Calculated properties

Crystal; Symmetry; System; Functional; V/N [Å3/atom]
Ti3Pt4Bi4; I-42m; biaxially strained by +1% in the (100) plane; DFT-PBEsol; 23